Simulation summary

1. Cs4AuH3 [Fmmm], Fmm2 order: r2SCAN energy per atom referenced to the Pmmm atomic arrangement 0.049 meV/atom
2. Mn3NiAl4 [C2/m]: SCAN+rVV10 (remark: doubtful: it includes the strain energy of another functional's geometry) energy per atom referenced to the Pmmm atomic arrangement -4.435 meV/atom
3. ordered Ta2.5Nb2.5Mn [Pmm2, orthorhombic], Pmm2 order with 34% unlike pairs: MACE-MPA-0 (machine-learned potential) energy per atom referenced to the Pmmm atomic arrangement 0.074 meV/atom
4. MgHfZnCd [I4/mmm, tetragonal]: SG4 (remark: doubtful: it includes the strain energy of another functional's geometry) energy per atom referenced to the Pmmm atomic arrangement -21.09 meV/atom